Simulation summary

r2SCAN meta-GGA run on V2FeB2 in P4/mbm, dilute-limit As incorporation finished: enthalpy of solution of As = 1.28 eV, As solution enthalpy at saturation = 1.96 eV, change in supercell volume due to one As atom = 10.9 Å³
r2SCAN meta-GGA run on Ti4AgC3 in P63/mmc, dilute As solute finished: enthalpy of solution of As = -1.46 eV, As solution enthalpy at saturation = 0.98 eV, change in supercell volume due to one As atom = -2.1 Å³
r2SCAN meta-GGA run on MnP-type nickel monosilicide in Pnma, dilute-limit As incorporation finished: enthalpy of solution of As = 0.43 eV, As solution enthalpy at saturation = 0.53 eV, change in supercell volume due to one As atom = 3.6 Å³